When an M-phase (P21/c) Hf₀.₅Zr₀.₅O₂ (1̄11) film with 6 layers of metal ions and vacuum on both sides (Hf and Zr in alternate planes, bare, 1 Ba on Hf sites and 1 O vacancy per 44 Å² cell, dopants in the outermost cation layer) is calculated with one-shot HSE06 on r2SCAN+rVV10 orbitals and geometries (remark: not checked against measurements; the k-mesh can miss a band edge), the IE (dopant-side face) is 5.75 eV, the ionization energy at the surface far from the dopants is 7.59 eV, the EA (surface nearest the dopants) is 0.61 eV, the EA (far face) is 2.45 eV and the computed VBM–CBM gap (counting any surface states) is 5.13 eV.
When gaseous Pd(NH2)(acac) (name: (acetylacetonato)(amido)palladium) is calculated with G0W0@ωB97X-D3(BJ)//ωB97X-D3(BJ) (remark: not checked against measurements), the binding energy of occupied level 7 counted down from the HOMO, degenerate levels counted once is 11.5 eV, the binding energy of occupied level 8 counted down from the HOMO, degenerate levels counted once is 12.8 eV, the binding energy of occupied level 9 counted down from the HOMO, degenerate levels counted once is 13.4 eV, the binding energy of occupied level 10 counted down from the HOMO, degenerate levels counted once is 14.0 eV, the binding energy of occupied level 11 counted down from the HOMO, degenerate levels counted once is 14.4 eV and the binding energy of occupied level 12 counted down from the HOMO, degenerate levels counted once is 14.7 eV.